DFT results

Within DFT (PBEsol), Ba2ZrTiO6 (space group P4/mmm, tetragonal) (+1.5% uniaxial strain parallel to [110]) (remark: doubtful) is found to have a me* of 0.68 m_e.
Within DFT (r2SCAN), sodium bismuth fluoride (space group R-3m, rhombohedral) (remark: doubtful) is found to have a me* of 1.39 m_e.
BaSrTi2O6 (space group Amm2) (on the lattice of BaSrHf2O6) was studied in PW91, where its me* equals 1.14 m_e.
WMoS2Se2 (space group P-6m2, hexagonal) was studied in rev-vdW-DF2, where its me* equals 0.64 m_e.
Within DFT (PBE), NaBiSn2O6 (space group C2/m, monoclinic) is found to have a me* of 0.59 m_e.
MgCd2ZnSe4 (space group Imm2, orthorhombic) was studied in revPBE, where its me* equals 0.11 m_e.
Within DFT (PBE), cubic double perovskite Pb2LuNbO6 is found to have a me* of 0.27 m_e.
Within DFT (PBE), GeSi2O6 (space group C2, monoclinic) (uniaxial strain ∥ [001]: +2%, transverse dimensions constant) is found to have a me* of 0.64 m_e.
Within DFT (PBE), Sr2YInTe5 (space group Cmc21, orthorhombic) is found to have a me* of 0.20 m_e.
Within PBE+U, Pb3ZrTi2O9 (space group P4mm, tetragonal) (+1.5% (001) biaxial strain) is found to have a me* of 1.05 m_e.
Al4PAs2Sb (space group Pm, monoclinic) (+2.4% uniaxial strain parallel to [001]) was studied in PBE+D3(BJ), where its me* equals 0.24 m_e.
ScTiTaO6 (space group P42nm, tetragonal) (using the AlTiTaO6 cell parameters) was studied in DFT (PBE), where its me* equals 1.82 m_e.
Within DFT (PBEsol), Ge3Hf3N8 (space group Pm) is found to have a me* of 0.30 m_e.
Within vdW-DF-cx, Pb2ZrSnO6 (space group P4/mmm, tetragonal) is found to have a me* of 0.26 m_e.
Hf2SnSiO8 (space group I-4m2, tetragonal) was studied in DFT (PBEsol), where its me* equals 0.53 m_e.
Within PBE+D3, 3C-SiC (space group F-43m) (-3% biaxial strain in the (111) plane) is found to have a me* of 0.29 m_e. Experiment gives unstrained SiC (zincblende, F-43m) an electron mass of 0.31 m_e.